compound & case & theory & remark & average QTAIM charge of the Ge atoms directly bonded to it before the impulse [e] \\
\hline
clean Ge(100)-p(2×2) buckled-dimer surface after addition of 12.5 F atoms per nm² & recoil ejection of F from the surface, 1.28 nm² slab at 0 K, outermost F launched along the outward normal, 1 bond to substrate Ge & DFT (r2SCAN) & Bader's method divides the host's own bonds unreliably & 1.31 \\